Computed values

formula  symmetry  system  theory  remark  result
NaHgPS$_{4}$  I$\bar{4}$  -  LDA  -  hole effective mass m$_{h}$* harmonically averaged over directions 1.352 mₑ
MgGaAlSe3Te  P1  -  r2SCAN  -  hole effective mass m$_{h}$* harmonically averaged over directions 0.989 mₑ; Voigt–Reuss–Hill shear modulus 20.12 GPa; VRH Young's modulus 51.00 GPa; isotropic Poisson ratio (VRH) 0.267; polycrystalline longitudinal elastic wave velocity v$_{l}$ 3.875 km s⁻¹; transverse acoustic velocity v$_{T}$ in polycrystalline form 2.184 km s⁻¹
ZrSe$_{2}$  P6$_{3}$mc  nanosheet, 4-layer  TASK  -  hole effective mass m$_{h}$* harmonically averaged over directions 0.228 mₑ
Sr$_{2}$ZnSeO$_{6}$  Fm$\bar{3}$m  -  HSEsol  doubtful  hole effective mass m$_{h}$* harmonically averaged over directions 1.079 mₑ
Li$_{3}$AgF$_{4}$  Pm$\bar{3}$m  -  optB88-vdW  doubtful  hole effective mass m$_{h}$* harmonically averaged over directions 1.076 mₑ
AgGaP$_{2}$S$_{6}$  C2  -  LDA  -  hole effective mass m$_{h}$* harmonically averaged over directions 0.830 mₑ; median ħω of optical transitions 5.069 eV
HfSTe  -  nanosheet  r2SCAN  -  hole effective mass m$_{h}$* harmonically averaged over directions 0.150 mₑ
Zr$_{2}$Pt$_{2}$GaBi  I$\bar{4}$2d  -  r²SCAN+rVV10  -  hole effective mass m$_{h}$* harmonically averaged over directions 0.455 mₑ
LaCrCl$_{6}$  Fm$\bar{3}$m  -  r2SCAN  -  hole effective mass m$_{h}$* harmonically averaged over directions 3.350 mₑ; max. atomic spin moment m$_{s}$ 2.781 μ_B
ZnCd$_{3}$Hg$_{2}$S$_{6}$  P1  -  PBEsol  -  hole effective mass m$_{h}$* harmonically averaged over directions 0.228 mₑ; Voigt–Reuss–Hill shear modulus 18.85 GPa; VRH Young's modulus 51.43 GPa; highest Γ-point phonon frequency of the simulation cell 307.2 cm⁻¹; E$_{mix}$ (ref. Cd$_{2}$HgS$_{3}$ and Zn$_{2}$HgS$_{3}$, both Cmc21) 3.746 meV atom⁻¹; isotropic Poisson ratio (VRH) 0.364
Mg4ZnSTe2Se2  P1  -  PBEsol+D3(BJ)  -  hole effective mass m$_{h}$* harmonically averaged over directions 0.520 mₑ; median ħω of optical transitions 5.284 eV
MgPSe$_{3}$  R$\bar{3}$  nanosheet, 2-layer  rVV10  -  hole effective mass m$_{h}$* harmonically averaged over directions 0.573 mₑ